Calculated properties

ordered CdSe0.5Te0.5 (P3m1) | GW (G0W0 from PBE) | calculated electronic band gap 0.94 eV
WMoAgAl5 intermetallic (P4/mmm), +1.2% biaxial strain in the (100) plane | DFT-r2SCAN | cell parameter along the c axis 8.362 angstrom | density 6.995 g/cm³ | avg. NN distance rNN 2.724 angstrom | shortest bond length from Mo to its first coordination sphere 2.724 angstrom | longest Mo–neighbour distance in the first coordination sphere 2.904 angstrom | strain perpendicular to the (100) plane -1.094 %
IrCoAgAl intermetallic (F-43m) | PET-OMat-S (machine-learned potential) | formation energy per atom 0.00 eV atom⁻¹
CoRhAl4 intermetallic (R-3m) | PET-OMat-S (machine-learned potential) | formation energy per atom -0.49 eV atom⁻¹
HfTiW2Mo2 intermetallic (Imm2) | DFT-PBEsol | V/N 17.2 Å3/atom
NaKNbSe2 (sodium potassium niobium selenide) (P3m1) | DFT-PBE | formation energy per atom -0.65 eV atom⁻¹
BAlP2 (P3m1) | DFT (LDA) | calculated electronic band gap 0.40 eV
Na2AgInP2 (sodium silver indium phosphide) (P-4m2) | PET-OMAD-S (machine-learned potential) | Hill shear modulus 18.28 GPa | VRH Young's modulus 48.00 GPa | elastic stiffness coefficient c11 91.27 GPa | elastic stiffness coefficient c12 19.79 GPa | elastic stiffness coefficient c13 24.15 GPa | elastic stiffness coefficient c33 68.74 GPa
Li2InAlTe4 (lithium indium aluminum telluride) (I-4) | PBE0@PBE | calculated lowest direct band-gap energy E_dir 3.316 eV
HfSi5Ge5C (Cm) | revPBE (remark: doubtful: the gap is so narrow that the bands may be crossed or inverted) | calculated lowest direct band-gap energy E_dir 0.508 eV
W2MoS9 (tungsten molybdenum sulfide) (P-3m1) | HSEsol | calculated electronic band gap 0.00 eV
WVSi4 (tungsten vanadium silicide) (P4/mmm) | DFT-PBE | V/N 13.3 Å3/atom
Mo2SSe2Te (P3m1), -0.75% biaxial strain in the (0001) plane | GW (G0W0 from PBE) (remark: doubtful) | calculated lowest direct band-gap energy E_dir 1.667 eV
FeSe (iron selenide) (P63/mmc), spins ferromagnetic | DFT-PBE | magnetization M 1.06 μB per atom
Zn7S4Se3 (R3m) | Stillinger-Weber (force field) | Hill shear modulus 31.23 GPa | VRH Young's modulus 83.31 GPa | elastic stiffness coefficient c11 124.4 GPa | elastic stiffness coefficient c12 62.96 GPa | elastic stiffness coefficient c13 60.16 GPa | elastic stiffness coefficient c33 136.7 GPa
ordered Ge0.25Si0.75O2 (P321), -2% biaxial strain in the (0001) plane | MACE-MPA-0+D3(BJ) (machine-learned potential) | V/N 15.7 Å3/atom
ZrN (P63/mmc) | DFT (LDA) | electronic DOS in a window of about ±0.2 eV centered on the Fermi energy 0.271 states/eV per atom
RuNiCu (P3m1) | DFT (LDA) | electronic DOS in a window of about ±0.2 eV centered on the Fermi energy 1.200 states/eV per atom | mean magnitude of the group velocity on the Fermi surface 2.954 10⁵ m/s
SnS (tin sulfide) (Fm-3m), on the lattice of PbS | DFT-r2SCAN | polycrystalline longitudinal sound velocity 4.111 km s⁻¹ | polycrystalline transverse sound velocity 2.469 km s⁻¹ | Debye temperature (elastic) 272.2 K [lab value: unstrained SnS (Pnma): longitudinal speed of sound 3715 m/s (ultrasonic pulse echo), transverse speed of sound 1701 m/s (ultrasonic pulse echo); unstrained SnS (orthorhombic layer, Pnma): Debye temperature 300 K (calorimetric, three-dimensional Debye fit over narrow temperature range)]
Cd3SSe2 (Cm), -1.5% uniaxial strain along [001] | Stillinger-Weber (force field) | E_strain 1.812 meV atom⁻¹ | tension-positive uniaxial stress -1.444 GPa
ordered Ge1.5Si1.5N4 (P31c), +3% biaxial strain in the (0001) plane | PBE0@PBE | calculated electronic band gap 5.07 eV
ordered Ga0.5Al1.5O3 (Cm), +1.6% uniaxial strain along [001] | DFT-PBEsol | unit-cell edge length a 11.85 angstrom | b lattice parameter 2.961 angstrom | cell parameter along the c axis 5.772 angstrom | density 4.174 g/cm³ | avg. NN distance rNN 1.805 angstrom | shortest bond length from Al to its first coordination sphere 1.767 angstrom
FeNbSe4 (iron niobium selenide) (P-6m2) | DFT (LDA) | magnetization M 0.24 μB per atom
Ba2MoWO8 (barium molybdenum tungsten oxide) (I-4) | DFT-PBE | formation energy per atom -2.62 eV atom⁻¹